crystal & symmetry & system & method & remark & result \\
\hline
CoZnTe2 & P-4m2 & - & CHGNet 0.3.0+D3(BJ) (machine-learned potential) & - & volume 24.5 A^3/atom \\
PbAl2B2O7 & R32 & - & r2SCAN & - & conduction-band effective mass 1.66 mₑ \\
MoSeTe & P3m1 & -0.75% biaxial strain parallel to (0001) & rev-vdW-DF2 & - & a-axis length 3.398 angstrom; c 27.26 angstrom; volumetric mass density 7.374 g cm⁻³; mean nearest-neighbour distance 2.622 angstrom; minimum first-shell coordination distance d$_{min}$ of Te 2.714 angstrom; longest Te–neighbour distance in the first coordination sphere 2.726 angstrom \\
HgZn$_{2}$SeTe$_{2}$ & P3m1 & -3.6% biaxial strain parallel to (0001) & PBEsol+D3(BJ) & without LO-TO splitting & ω$_{max}$(Γ) 244 cm⁻¹ \\
Li6SiMoO8 & Pm & +3% biaxial strain in the (001) plane & PBE0@PBE & - & computed bandgap energy 5.41 eV \\
YCr6Ge6 & P6/mmm & +0.5% uniaxial strain along [0001] & PBEsol & - & density of electronic states g(E) within roughly 0.4 eV on either side of the Fermi level 0.802 states/eV per atom; energy relative to the unstrained structure 0.312 meV per atom; applied uniaxial stress (σ > 0 for tension) 1.814 GPa \\
wurtzite MgS & P63mc & +1.6% biaxial strain in the (0001) plane & GW (G0W0 from PBE) & - & computed minimum direct band gap 4.885 eV \\
L10 NiFe & P4/mmm & +1.5% uniaxial strain along [001] & CHGNet 0.3.0 (machine-learned potential) & - & energy relative to the unstrained structure 0.400 meV per atom; applied uniaxial stress (σ > 0 for tension) 0.765 GPa \\
CsRbMg2Br6 & P-6m2 & - & PBE & - & volume 34.2 A^3/atom \\
Co$_{3}$Zn$_{2}$C & P4$_{3}$32 & - & PBE & - & largest single-site spin moment (m$_{max}$) 0.530 μB \\
MgCuO2 & Amm2 & in the MgSnO2 lattice & PBE+D3(BJ) & - & density of electronic states g(E) within roughly 0.2 eV on either side of the Fermi level 0.594 states/eV per atom; avg. Fermi velocity v$_{F}$ 2.320 10⁵ m/s; spin polarisation in the vicinity of the Fermi level -46.61 %; largest single-site spin moment (m$_{max}$) 0.348 μB \\
GaBNSb & R3m & at a pressure of 12 GPa & PBEsol & - & a-axis length 3.355 angstrom; c 16.89 angstrom; volumetric mass density 6.547 g cm⁻³; mean nearest-neighbour distance 1.810 angstrom; minimum first-shell coordination distance d$_{min}$ of N 1.526 angstrom; longest N–neighbour distance in the first coordination sphere 1.526 angstrom \\
PtVGeSi & Pm & - & PET-OMat-S (machine-learned potential) & - & lowest zone-center optical phonon frequency (negative if imaginary) 80.37 cm⁻¹ \\
LaYAl$_{2}$O$_{6}$ & I-42m & - & PBEsol & - & a-axis length 5.257 angstrom; c 7.538 angstrom; volumetric mass density 6.022 g cm⁻³; mean nearest-neighbour distance 1.993 angstrom; minimum first-shell coordination distance d$_{min}$ of Y 2.328 angstrom; longest Y–neighbour distance in the first coordination sphere 2.629 angstrom \\
SnGeSi$_{4}$N$_{8}$ & Pm & uniaxially strained by +1.5% along [001] & GFN1-xTB (tight binding) & - & computed minimum direct band gap 1.796 eV \\
HfTiO$_{2}$ & P321 & - & PBEsol & - & a-axis length 5.088 angstrom; c 5.984 angstrom; volumetric mass density 9.591 g cm⁻³; mean nearest-neighbour distance 2.077 angstrom \\